DFT results

| Formula | Case | Functional | Remark | Core-level Zr 3d5/2 binding energy (from the vacuum level of the adsorbate-free surface, calibrated to one measured line) [eV] |
|---|---|---|---|---|
| hydroxylated monoclinic ZrO2(-111), with 4.5 bridging OH per nm² | surface Zr atom (bonded to 6 O, and to O of the adsorbate; 1.6 Å below the adsorbate-free surface's top heavy atom) beside reacted BuPO3H2 (split into C4H10O3P (on Zr) and H (on O)), coverage 0.75 per nm² | HSE06 ΔSCF on r2SCAN+rVV10 geometries | its lab check passed, but had no case like this; its calibration, in a metal, may not carry over; other products may be lower; less sure for a transition metal in a compound | 185.89 |
| amorphous SiO2 with 4.1 Si-CH3 per nm² | Zr atom (bonded to 4 Cl, and to 2 O of the surface) of intact adsorbed ZrCl4, coverage 0.69 per nm² | r2SCAN ΔSCF on r2SCAN+rVV10 geometries | its lab check passed, but had no case like this; one small patch, and a learned potential made the glass; its calibration, in a metal, may not carry over; at best metastable, as a reacted form is lower; less sure for a transition metal in a compound | 187.39 |